1. polar orthorhombic ZrO₂ (space group 29) with cation-site Lu at 6.25% and compensating O vacancies on 1.56% of the O sublattice, (001) film, εxx = εyy = 0%, single SQS cell (Zr₃₀Lu₂O₆₃): r²SCAN+rVV10 effective CN of Lu 6.3, mean bond distance of Lu to its bonded neighbours 2.219 angstrom, effective CN of Zr 6.7, mean bond distance of Zr to its bonded neighbours 2.144 angstrom, effective CN of O 3.4, mean bond distance of O to its bonded neighbours 2.146 angstrom